Calculated properties

With r2SCAN+rVV10, we obtain for IrTeF₇ (space group C2, no. 5) a volume per atom of 14.8 Å³/atom.

Calculations on PdFe₂Sb₆ (space group P2₁/c, no. 14) with r²SCAN yield a volume per atom of 21.6 Å³/atom.

Calculations on HfAg₃Cs₂F₁₂ (space group C2, no. 5) with r2SCAN, by a search for non-collinear orders yield a net moment μ_net with unconstrained spin directions of 0.00 μB per formula unit.

With r2SCAN+rVV10, we obtain for SnOS (space group C2/c) a volume per atom of 18.8 Å³/atom.

With r²SCAN, we obtain for Ti₃BaN₄ (space group P4/nmm, no. 129) a D_calc of 5.37 g/cm^3, an energy above the lowest-energy combination of other phases of 139 meV/atom, an atomisation energy per atom of 6.00 eV per atom and a DOS at the Fermi level of 0.37 per eV per atom.

Calculations on ZrZnBi₂O₆ (space group Pc, no. 7) with r2SCAN+rVV10 yield a D_calc of 8.12 g/cm^3, an energy above the lowest-energy combination of other phases of 58 meV/atom and an atomisation energy per atom of 5.07 eV per atom.

Calculations on ZrSc₃Mg₂ON₅ (space group Pm, no. 6) with AFQMC on cohesion (with the RPA's size correction) yield an E_coh (AFQMC) of 6.06 eV per atom and a fraction of the cohesive energy due to electron correlation of 38 %.

Calculations on Ru₂MgSe₅ (space group Pmn2₁, no. 31) with r2SCAN+rVV10 yield a computed E_g (direct) of 0.89 eV.

Calculations on Cr₃V₁₃Ta₄B₁₆ (space group Pmmm, no. 47) with r²SCAN yield a modulus of elasticity in shear of 211 GPa and an elastic modulus (E) of 497 GPa.

With r2SCAN+rVV10, we obtain for the (010) surface of Mo5O14Cl2 (space group Cm) a surface formation energy of 0.11 J m-2.

With r²SCAN, we obtain for Bi2CdO6 (space group Pnnm) a bulk elastic modulus of 126 GPa.

With r²SCAN, we obtain for HfInZnN₃ (space group Pca2₁, no. 29) a volume per atom of 14.8 Å³/atom.